Computed values

According to DFT (r2SCAN), Fe4Co8Ga3Ge [R-3m] has a modulus of rigidity of 105 GPa and a Young's modulus E of 269 GPa.

At the DFT (r2SCAN) level, Zn4InGaO7 [P63/mmc] shows a modulus of rigidity of 53 GPa and a Young's modulus E of 144 GPa.

At the DFT (r2SCAN) level, calcium scandium oxide [Pnma] shows a modulus of rigidity of 92 GPa and a Young's modulus E of 231 GPa.

At the DFT (r2SCAN) level, Zr3AlC [Cmcm] shows a modulus of rigidity of 94 GPa and a Young's modulus E of 229 GPa.

According to DFT (r2SCAN), Cu5S4 [I-42m] has a modulus of rigidity of 29 GPa and a Young's modulus E of 80 GPa.

According to r²SCAN+rVV10, Cu₂InAlTe₄ [I-4] has a modulus of rigidity of 24 GPa and a Young's modulus E of 63 GPa.

At the DFT (r2SCAN) level, Cu₂ZnGa [Fm-3m] shows a modulus of rigidity of 40 GPa and a Young's modulus E of 109 GPa.

According to r²SCAN+rVV10, ZrCo3Si2 [C2/m] has a modulus of rigidity of 109 GPa and a Young's modulus E of 275 GPa.